1. bixbyite indium sesquioxide (Ia$\bar{3}$, No. 206), complex formed by a vacant In site and a N substitutional on O, on the In site with 6 O neighbours at a mean 2.19 Å, net spin 0 μB at charge +2 and 1 μB at charge +1: HISS + one-dimensional multiphonon theory with HSE06 coupling (remark: it has rearranged away from the named sites; one charge is never the lowest (negative U); other routes probably dominate; such values missed their lab check badly, and real capture can be far faster) electron-capture cross section of the +2 charge state at 300 K, direct multiphonon process 2.8e-16 cm²
2. Si2N2O (Cmc21), Mn on Si's site, net spin 3 μB at charge 0 and 4 μB at charge -1: HISS + one-dimensional multiphonon theory with HSE06 coupling (remark: other routes probably dominate; such values missed their lab check badly, and real capture can be far faster) σ$_{p}$ (direct multiphonon, 300 K, q = -1) 1.4e-16 cm²
3. beta-Ga2O3 (C2/m), S on O's site next to a vacancy of Ga, on the Ga site with 4 O neighbours at a mean 1.84 Å and the O site with 4 Ga neighbours at a mean 2.01 Å, net spin 1 μB at charge +2 and 0 μB at charge +1, in a metastable form at charge +2 and +1: DD-r²SCAN + one-dimensional multiphonon theory with HSE06 coupling (remark: it has rearranged away from the named sites; one charge is never the lowest (negative U); the same atoms are lower as another defect; other routes probably dominate; such values missed their lab check badly, and real capture can be far faster) electron-capture cross section of the +2 charge state at 300 K, direct multiphonon process 5.9e-19 cm²
4. gallium(III) arsenide (GaAs), Mo interstitial defect, net spin 1 μB at charge +1 and 0 μB at charge 0: r²SCAN + one-dimensional multiphonon theory with HSE06 coupling (remark: other routes probably dominate; such values missed their lab check badly, and real capture can be far faster) electron-capture cross section of the +1 charge state at 300 K, direct multiphonon process 1.3e-15 cm²
5. tetragonal strontium titanium oxide, Ag substitutional on Ti, net spin 1 μB at charge -2 and 0 μB at charge -3: HSE06 + one-dimensional multiphonon theory (remark: depends on the cell's size; may include a distortion of the host itself; from an extrapolated curve; other routes probably dominate; such values missed their lab check badly, and real capture can be far faster) σ$_{p}$ (direct multiphonon, 300 K, q = -3) 1.7e-18 cm², σ$_{p}$ (direct multiphonon, 150 K, q = -3) 7.1e-19 cm², σ$_{p}$ (direct multiphonon, 450 K, q = -3) 4.6e-18 cm², hole capture coefficient C$_{p}$ at 300 K by direct multiphonon capture, initial charge state -3 1.1e-11 cm³/s, activation energy of the hole capture cross section near 300 K for charge state -3 0.05 eV
6. α-Al2O3 (R-3c), C on Al's site next to a vacancy of O, net spin 0 μB at charge +1 and 1 μB at charge 0, in a metastable form at charge +1: HISS + one-dimensional multiphonon theory with HSE06 coupling (remark: it has rearranged away from the named sites; one charge is never the lowest (negative U); such values missed their lab check badly, and real capture can be far faster) σ$_{p}$ (direct multiphonon, 300 K, q = 0) 1.6e-22 cm²
7. elemental silicon (Si), complex formed by a C interstitial defect and substitutional In, net spin 1 μB at charge 0 and 0 μB at charge -1: DD-r²SCAN + one-dimensional multiphonon theory with HSE06 coupling (remark: from an extrapolated curve; other routes probably dominate; such values missed their lab check badly, and real capture can be far faster) σ$_{p}$ (direct multiphonon, 300 K, q = -1) 1.5e-21 cm²
8. indium gallium zinc oxide (InGaZnO$_{4}$) (P2/m, No. 10), complex formed by a vacant Zn site and a N substitutional on O, with its cations ordered, on the O site with 2 Ga + 2 Zn neighbours at a mean 1.99 Å, net spin 2 μB at charge +1 and 1 μB at charge 0: HISS + one-dimensional multiphonon theory with HSE06 coupling (remark: one charge is never the lowest (negative U); such values missed their lab check badly, and real capture can be far faster) σ$_{p}$ (direct multiphonon, 300 K, q = 0) 8.4e-21 cm²